Computed values

TiHfCN (P4/mmm) (ε_[001] = -1.6%, uniaxial) was studied in PET-OMAD-S (machine-learned potential) (remark: without LO-TO splitting), where its highest phonon wavenumber at q = 0 (without LO–TO splitting) equals 645 cm^-1.
Within PET-OMAD-S (machine-learned potential), Cs2HfI6 (Fm-3m) (remark: without LO-TO splitting) is found to have a highest phonon wavenumber at q = 0 (without LO–TO splitting) of 151 cm^-1.
VCuCl2F (P2/m) was studied in DFT-PBEsol, where its density equals 4.045 g/cm^3, its average nearest-neighbor distance equals 2.210 Å, its unit-cell parameter a equals 3.950 Å, its cell length b equals 3.300 Å, its c lattice constant equals 6.654 Å and its lattice angle β of the conventional cell equals 104.6 deg.
Within r2SCAN+rVV10, HfSSe (P21/m) (+1.6% uniaxial strain along [001]) is found to have a min. optical phonon freq. at Γ (imag. as negative) of 57.67 cm^-1.
Within DFT (LDA), InGaSe2 (R3m) (ε = +4.5% along [1-100], all other strain components zero) is found to have a min. optical phonon freq. at Γ (imag. as negative) of 45.46 cm^-1.
CdZn2O3 (Imm2) ((001) biaxial strain, ε = -1.5%) was studied in DFT-PBEsol (remark: doubtful: the gap is so narrow that the bands may be crossed or inverted), where its computed band gap Eg equals 0.05 eV.
Within PET-OMat-S (machine-learned potential), NiFe2 (Fm-3m) is found to have a volume per atom of 13.5 Å3/atom.
TaMo5 (Cmmm) ((001) biaxial strain, ε = +2%) was studied in DFT-PBE, where its unit-cell parameter a equals 4.599 Å, its cell length b equals 13.77 Å, its c lattice constant equals 3.145 Å, its density equals 11.02 g/cm^3, its average nearest-neighbor distance equals 2.758 Å and its min. Mo–1NN distance equals 2.744 Å.
Sr2CuO4 (I4/mmm) (ε_[001] = +3%, uniaxial) was studied in DFT (LDA), where its volume per atom equals 12.6 Å3/atom.
Ce2RuFeSi2 (P-4m2) was studied in PET-OMat-S (machine-learned potential), where its min. optical phonon freq. at Γ (imag. as negative) equals 88.56 cm^-1.
Within GW (G0W0 from PBE), GeZrO4 (P-4m2) is found to have a computed band gap Eg of 1.77 eV.
Within DFT-PBEsol, HfNbTi2O8 (Cmmm) (remark: doubtful) is found to have a mean density of states in a window of roughly ±0.4 eV centred on EF of 0.348 states/eV per atom and a spin polarization around the Fermi energy of 35.37 %.
Within Stillinger-Weber (force field), Zn2SeTe (P3m1) is found to have a C44 of 28.31 GPa, a νH of 0.316, a polycrystalline longitudinal sound velocity of 4.722 km s⁻¹, a vt (polycrystal) of 2.448 km s⁻¹ and a ΘD (elastic) of 276.6 K.
Within DFT-PBEsol, RuTiS4 (Cmmm) (external pressure of 2.5 GPa) is found to have a volume per atom of 17.6 Å3/atom.
Within DFT-PBE, AuSbTe2 (R3m) ((0001) biaxial strain, ε = -1.5%) is found to have a mean density of states in a window of roughly ±0.2 eV centred on EF of 0.599 states/eV per atom, a mean Fermi velocity ⟨vF⟩ of 7.999 10⁵ m/s and a ⟨σ∥⟩ (tension positive) of -0.646 GPa.
Within bond-order (force field), Cd3SeTe2 (I-4m2) ((001) biaxial strain, ε = +1.6%) is found to have a volume per atom of 32.1 Å3/atom.
Within WC, TlGeI3 (Cmcm) (remark: doubtful) is found to have an effective mass of electrons of 0.28 m_e.
Within DFT-PBE, HfZrO4 (Pc) (+1% biaxial strain in the (100) plane) (remark: doubtful) is found to have an effective mass of electrons of 2.05 m_e.
In4PAs3 (I-42m) was studied in PET-OMat-S (machine-learned potential), where its heat of formation equals -0.23 eV/atom.
Within WC, AuInSe2 (P-4m2) is found to have a computed band gap Eg of 0.00 eV.
Within DFT (r2SCAN), InSe (I4/mcm) is found to have a density of 5.682 g/cm^3, an average nearest-neighbor distance of 2.819 Å, a unit-cell parameter a of 8.149 Å, a c lattice constant of 6.822 Å and an average distance from the Se site to its 2 nearest neighbors of 2.621 Å. In experiments on InSe (phase not stated), the density is 5.55 g/cm³.
Within DFT-PBE, MoReSn2S8 (Pmm2) (+1% uniaxial strain along [001]) is found to have a mean density of states in a window of roughly ±0.4 eV centred on EF of 0.339 states/eV per atom.
A sheet of SnBi2Se4 was studied in rev-vdW-DF2 (remark: doubtful), where its vacuum work function equals 5.81 eV.
HfPb5C3Ge3 (P3m1) (external pressure of 2 GPa) was studied in DFT-PBEsol, where its relative volume variation equals -2.950 %.